Simulation summary

Crystal  Symmetry  Case  Method  Remark  Mean outward shift of the defect site's first shell of neighbours [Å]  Largest shift of a host atom [Å]
MgZn2S2Se  No. 8  neutral Mg-site vacancy (V_Mg), 36-atom cell  r2SCAN  -  -0.015  0.067
Au4GeBi2  No. 11  neutral Au antisite on the Bi site (Au_Bi) (next to 6 Au and 1 Ge), 28-atom cell  PBEsol  -  -0.126  0.345
Co3Ni2O8  No. 12  neutral O-site vacancy (V_O) (next to 3 Co), 26-atom cell  r2SCAN  doubtful  -0.002  0.156
In3Ga4P6As  Cm  neutral P vacancy (site 6 of 6), 28-atom cell  r2SCAN  -  -0.215  0.473
ordered TiW0.5Mo0.5S4  No. 25  neutral S-site vacancy (V_S) (next to 2 Ti and 1 W), 24-atom cell  r2SCAN+D3(BJ)  -  0.210  0.496
ordered Cd0.2Zn0.8Se0.2Te0.8  No. 8  neutral Te-site vacancy (V_Te) (site 3 of 4), 30-atom cell  PBEsol  -  -0.389  0.888
TiNbC  R-3m  neutral Ti-on-Nb antisite, 24-atom cell  r2SCAN  -  -0.017  0.022
FeCoAl  No. 156  neutral Fe antisite on the Co site (Fe_Co) (8-fold site), 36-atom cell  r2SCAN  doubtful: a reported test of magnetic order or of stability may not show what is said of it  0.079  0.177
TaVPt6  No. 123  neutral Ta antisite on the Pt site (Ta_Pt) (next to 8 Pt and 4 V), 32-atom cell  r2SCAN  -  0.001  0.054
WTi3O8  No. 71  neutral O-site vacancy (V_O) (site 1 of 3), 36-atom cell  r2SCAN  -  0.315  0.359
ordered AlAs0.2Sb0.8  No. 82  neutral Al antisite on the Sb site (Al_Sb), 40-atom cell  r2SCAN  -  -0.077  0.112
Rb3LaCl6  No. 148  neutral Rb-site vacancy (V_Rb) (site 1 of 2), 30-atom cell  PBEsol  -  0.269  1.909